## orthorhombic In5As3SO2 (Pmm2), +0.8% uniaxial strain along [100]
r2SCAN meta-GGA results
maximum distance from As to its first-shell neighbors: 2.660 Å
average transverse strain: -0.258 %